Simulation summary

We ran r²SCANh on the CdPbAsP(010) surface (Cc) (4.3 Å film) and found that its ionisation energy is 5.61 eV.
We ran HSE06 on the (110) surface of InAlBi2 (I-42d) (7.0 Å film) and found that its ionisation energy is 4.59 eV.
When the CsKS(100) surface (P4/nmm) (10.1 Å film) is calculated with MVS, the ionisation energy is 3.04 eV.
When a 2D sheet of AgPbI3 (Cmc21) (2 layers) is calculated with HSE06+D3(BJ), the ionisation energy is 6.76 eV.